Calculated properties

* Pb$_{3}$S$_{2}$Se$_{4}$Sn$_{3}$ (space group P$\bar{3}$m1): DFT-PBEsol elastic constant C44 50.10 GPa, Poisson's ratio (Hill average) 0.265, longitudinal speed of sound in a polycrystal 3.725 km/s, transverse speed of sound in a polycrystal 2.107 km/s, elastic Debye temperature 234.3 K
* titanium zirconium germanide TiZrGe (space group P4/nmm), lattice parameters set to TiVGe values: HSE12 calculated band gap 0.00 eV
* Cl$_{2}$SSr$_{2}$ (space group R$\bar{3}$m): r²SCAN+rVV10 volume 29.6 Å³/atom
* titanium nickel antimonide TiNi$_{5}$Sb (space group P4/mmm): DFT-r2SCAN density 8.290 g/cm³, mean distance to the nearest neighbour 2.523 Å, lattice constant a 3.595 Å, lattice constant c 7.178 Å, mean distance from the Ni site to its first shell of neighbours 2.533 Å
* intermetallic Pd$_{2}$AgZn (space group Fm$\bar{3}$m), pressure: 12 GPa: DFT (LDA) density of states within about 0.2 eV of the Fermi level 0.181 states/eV per atom, mean Fermi velocity 9.773 10⁵ m/s
* HfIr3 (space group Pm-3m), +2.25% shear strain between [001] and [110]: TPSS density of states within about 0.2 eV of the Fermi level 0.685 states/eV per atom, mean Fermi velocity 4.928 10⁵ m/s
* As$_{4}$Ga$_{4}$MgSe (space group R3m): DFT-HSE06 energy of formation -0.61 eV/atom
* In$_{2}$S$_{2}$Te$_{2}$Zn (space group P1): DFT-r2SCAN mean electronic relative permittivity 7.149, long-wavelength refractive index (mean over directions) 2.674
* Cs$_{2}$GeHgSe$_{4}$ (space group I$\bar{4}$2m): DFT-PBEsol mean electron mass 0.47 m_e
* MgPt3O8 (space group R-3m): r²SCAN+D3(BJ) energy of formation -0.84 eV/atom
* tungsten silicide W$_{2}$Si (space group I4/mcm): DFT (LDA) volume 14.0 Å³/atom
* intermetallic NiAg (space group R$\bar{3}$m): DFT-HSE06 calculated band gap 0.00 eV
* potassium gold sulfide KAuS$_{2}$ (space group P4/mbm): PBEsol+D3(BJ) (remark: doubtful: it includes the strain energy of another functional's geometry) energy of formation -0.66 eV/atom
* AuBS$_{2}$ (space group P2$_{1}$), lattice parameters set to AgBS$_{2}$ values: DFT (LDA) calculated smallest direct gap 0.836 eV
* manganese carbide Mn$_{2}$C (space group Pnnm): rMS-RPBEl density of states within about 0.2 eV of the Fermi level 0.485 states/eV per atom, spin polarisation near the Fermi level -13.77 %, largest spin moment on one atom 2.638 μB
* RuAgZnSn (space group F-43m): DFT-PBEsol density of states within about 0.2 eV of the Fermi level 0.568 states/eV per atom, mean Fermi velocity 5.838 10⁵ m/s, Poisson's ratio (Hill average) 0.432
* Be2PN3 (space group Cmc21), +1.5% uniaxial strain along [001], other dimensions held: DFT-PBEsol static permittivity 9.1
* intermetallic NbVW$_{2}$ (space group P4/mmm): LAK density of states within about 0.2 eV of the Fermi level 0.841 states/eV per atom, mean Fermi velocity 5.469 10⁵ m/s
* GaN$_{2}$STi$_{4}$ (space group P$\bar{6}$m2): DFT-HSE06 calculated band gap 0.00 eV
* Ge$_{2}$Si$_{3}$Sn$_{3}$ (space group Cm): GFN1-xTB (tight binding) shear modulus (Hill average) 20.44 GPa, Young's modulus (Hill average) 55.39 GPa, highest zone-centre vibration of the computed cell 376.1 cm⁻¹, energy of mixing from Ge5Si3 and Sn5Si3 in the Cm structure -138.3 meV/atom, Poisson's ratio (Hill average) 0.355, Vickers hardness (empirical estimate) 3.087 GPa
* strontium selenide SrSe$_{3}$ (space group P$\bar{4}$2$_{1}$m): DFT-PBEsol lowest optical phonon at the zone centre (negative if imaginary) 54.15 cm⁻¹
* intermetallic WMo$_{3}$ (space group Cmmm): DFT-r2SCAN lowest optical phonon at the zone centre (negative if imaginary) 104.9 cm⁻¹, electron-phonon coupling constant λ 0.378, electrons' mean free path at 300 K 13.91 nm
* silver cadmium gallium oxide AgCd$_{2}$GaO$_{4}$ (space group Pmn2$_{1}$): MACE-MPA-0 (machine-learned potential) (remark: without LO-TO splitting) top optical phonon 592 cm-1
* barium lead strontium oxide BaPb$_{2}$SrO$_{4}$ (space group P4/mmm): DFT-HSE06 hole mass (harmonic mean over directions) 0.178 m_e